a-In–Ga–Zn–O with cation ratio In:Ga:Zn = 1:3:2, O atom (bonded to 1 In and 2 Ga; 3.66 Å from the defect) at interstitial H (charge +1; as a hydroxyl; nearest metals Ga at 2.5 Å, Ga at 2.5 Å, Ga at 3.3 Å, Zn at 3.4 Å and Ga at 3.5 Å)
functional: r2SCAN
remark: not checked against measurements; a learned potential made the glass; without the cell's charged background, about 0.2 eV higher per unit of positive charge; with the core hole its sign may differ
initial-state O 1s core-level shift (CLS) from the mean O binding energy in the defect-free film: 0.13 eV
initial-state chemical shift of the O 1s XPS binding energy from the same atom's defect-free value: 0.06 eV